DFT results

Ru (ruthenium) in No. 225, (001) slab, 20.7-Å-thick slab; DFT-PBEsol; workfunction: 5.01 eV; vs experiment: Ru (P63/mmc): work function 5.44 eV (single crystal, (001) face)